DFT results

Compound & Symmetry & Theory & Result \\
\hline
BaIrAgGa2 intermetallic & #123 & r2SCAN & unscreened plasma energy of free electrons 2.77 eV; least unscreened plasma energy over polarisations 2.23 eV; lowest plasmon 11.88 eV; sunlight absorbed by an opaque piece 63 %; daylight through a 10 nm film 34 %; width of hyperbolic range 0.00 eV \\
Zr2Co3Zn intermetallic & #166 & r2SCAN & unscreened plasma energy of free electrons 3.49 eV; least unscreened plasma energy over polarisations 3.39 eV; lowest plasmon 15.94 eV; plasmonic quality −ε1/ε2 at 633 nm 0.10; sunlight absorbed by an opaque piece 39 %; daylight through a 10 nm film 19 % \\
YAl2 & P63/mmc & r2SCAN & unscreened plasma energy of free electrons 3.92 eV; least unscreened plasma energy over polarisations 3.74 eV; lowest plasmon 14.41 eV; sunlight absorbed by an opaque piece 41 %; daylight through a 10 nm film 18 %; width of hyperbolic range 0.00 eV \\
Hf3Ge2P & #71 & r2SCAN & unscreened plasma energy of free electrons 4.37 eV; least unscreened plasma energy over polarisations 3.97 eV; lowest plasmon 18.77 eV; sunlight absorbed by an opaque piece 50 %; daylight through a 10 nm film 24 %; width of hyperbolic range 0.00 eV \\
TaNb14Pd intermetallic & #65 & r2SCAN & unscreened plasma energy of free electrons 5.55 eV; least unscreened plasma energy over polarisations 4.91 eV; lowest plasmon 11.15 eV; plasmonic quality −ε1/ε2 at 633 nm 0.44; sunlight absorbed by an opaque piece 30 %; daylight through a 10 nm film 20 % \\
La3Rh4In4 intermetallic & #71 & r2SCAN & unscreened plasma energy of free electrons 3.32 eV; least unscreened plasma energy over polarisations 2.65 eV; lowest plasmon 11.63 eV; plasmonic quality −ε1/ε2 at 633 nm 0.05; sunlight absorbed by an opaque piece 41 %; daylight through a 10 nm film 22 % \\
niobium antimonide NbSb & #63 & r2SCAN & unscreened plasma energy of free electrons 2.64 eV; lowest plasmon 18.67 eV; sunlight absorbed by an opaque piece 46 %; daylight through a 10 nm film 22 %; width of hyperbolic range 0.00 eV; mean interband ε2 from 800 to 2500 nm 35 \\
NbCuGe & Pnma & r2SCAN & unscreened plasma energy of free electrons 1.97 eV; least unscreened plasma energy over polarisations 1.82 eV; lowest plasmon 19.00 eV; sunlight absorbed by an opaque piece 46 %; daylight through a 10 nm film 22 %; width of hyperbolic range 0.00 eV \\
Nb3V3Ir2 intermetallic & #25 & r2SCAN & unscreened plasma energy of free electrons 3.92 eV; least unscreened plasma energy over polarisations 3.77 eV; lowest plasmon 16.36 eV; plasmonic quality −ε1/ε2 at 633 nm 0.14; sunlight absorbed by an opaque piece 34 %; daylight through a 10 nm film 11 % \\
Y3Ir2In intermetallic & #123 & r2SCAN & unscreened plasma energy of free electrons 4.47 eV; least unscreened plasma energy over polarisations 4.41 eV; lowest plasmon 11.45 eV; plasmonic quality −ε1/ε2 at 633 nm 0.22; sunlight absorbed by an opaque piece 42 %; daylight through a 10 nm film 34 % \\
CaPd2Au5 intermetallic & #55 & r2SCAN & unscreened plasma energy of free electrons 4.78 eV; least unscreened plasma energy over polarisations 4.33 eV; plasmonic quality −ε1/ε2 at 633 nm 0.37; sunlight absorbed by an opaque piece 37 %; daylight through a 10 nm film 31 %; width of hyperbolic range 0.00 eV \\
Ba3Mg2Au4 & C2/m & r2SCAN & unscreened plasma energy of free electrons 3.23 eV; least unscreened plasma energy over polarisations 2.73 eV; lowest plasmon 7.57 eV; plasmonic quality −ε1/ε2 at 633 nm 0.74; sunlight absorbed by an opaque piece 38 %; daylight through a 10 nm film 43 % \\
BaMg4Ga2 intermetallic & #65 & r2SCAN & unscreened plasma energy of free electrons 4.93 eV; least unscreened plasma energy over polarisations 4.73 eV; lowest plasmon 11.03 eV; plasmonic quality −ε1/ε2 at 633 nm 0.37; sunlight absorbed by an opaque piece 35 %; daylight through a 10 nm film 24 % \\
IrIn6 intermetallic & #123 & r2SCAN & unscreened plasma energy of free electrons 6.09 eV; least unscreened plasma energy over polarisations 5.30 eV; lowest plasmon 12.04 eV; plasmonic quality −ε1/ε2 at 633 nm 0.92; sunlight absorbed by an opaque piece 23 %; daylight through a 10 nm film 17 % \\
CaMg3Pd2 intermetallic & #191 & r2SCAN & unscreened plasma energy of free electrons 5.62 eV; least unscreened plasma energy over polarisations 4.69 eV; lowest plasmon 7.55 eV; plasmonic quality −ε1/ε2 at 633 nm 2.1; sunlight absorbed by an opaque piece 25 %; daylight through a 10 nm film 52 % \\
Ca2NiIrZn intermetallic & #44 & r2SCAN & unscreened plasma energy of free electrons 3.93 eV; least unscreened plasma energy over polarisations 3.20 eV; plasmonic quality −ε1/ε2 at 633 nm 0.15; sunlight absorbed by an opaque piece 47 %; daylight through a 10 nm film 34 %; mean interband ε2 from 800 to 2500 nm 26 \\
Y4AgTe2Se & #10 & r²SCAN+rVV10 & unscreened plasma energy of free electrons 2.79 eV; least unscreened plasma energy over polarisations 2.37 eV; lowest plasmon 15.03 eV; sunlight absorbed by an opaque piece 55 %; daylight through a 10 nm film 52 %; width of hyperbolic range 0.00 eV \\
La8Cu2In intermetallic & #12 & r2SCAN & unscreened plasma energy of free electrons 2.47 eV; least unscreened plasma energy over polarisations 2.04 eV; lowest plasmon 10.57 eV; plasmonic quality −ε1/ε2 at 633 nm 0.47; sunlight absorbed by an opaque piece 33 %; daylight through a 10 nm film 22 % \\
molybdenum phosphide Mo3P2 & #62 & r2SCAN & unscreened plasma energy of free electrons 2.90 eV; least unscreened plasma energy over polarisations 2.17 eV; lowest plasmon 23.17 eV; sunlight absorbed by an opaque piece 43 %; daylight through a 10 nm film 18 %; width of hyperbolic range 0.00 eV \\
gold tin telluride AuSnTe & #29 & r²SCAN+rVV10 & unscreened plasma energy of free electrons 3.73 eV; least unscreened plasma energy over polarisations 3.53 eV; lowest plasmon 14.91 eV; sunlight absorbed by an opaque piece 42 %; daylight through a 10 nm film 19 %; width of hyperbolic range 0.00 eV \\
Sc3HfAl8 intermetallic & #156 & r2SCAN & unscreened plasma energy of free electrons 3.18 eV; least unscreened plasma energy over polarisations 2.80 eV; lowest plasmon 15.39 eV; sunlight absorbed by an opaque piece 41 %; daylight through a 10 nm film 17 %; width of hyperbolic range 0.00 eV \\
CaMgPtGa & Amm2 & r2SCAN & unscreened plasma energy of free electrons 4.06 eV; least unscreened plasma energy over polarisations 3.15 eV; lowest plasmon 11.89 eV; plasmonic quality −ε1/ε2 at 633 nm 0.49; sunlight absorbed by an opaque piece 37 %; daylight through a 10 nm film 37 % \\
NiRhIr2 intermetallic & #12 & r2SCAN & unscreened plasma energy of free electrons 6.68 eV; least unscreened plasma energy over polarisations 5.20 eV; plasmonic quality −ε1/ε2 at 633 nm 0.81; sunlight absorbed by an opaque piece 21 %; daylight through a 10 nm film 11 %; width of hyperbolic range 0.00 eV \\
V2Rh3Ir3 & Pmmm & r2SCAN & unscreened plasma energy of free electrons 5.43 eV; least unscreened plasma energy over polarisations 5.36 eV; plasmonic quality −ε1/ε2 at 633 nm 0.03; sunlight absorbed by an opaque piece 29 %; daylight through a 10 nm film 5 %; width of hyperbolic range 0.00 eV \\